First-principles data

r²SCAN+rVV10 run on Al(111) deposited on MnP-type NiGe(111) finished: interface distance d_int = 1.89 Å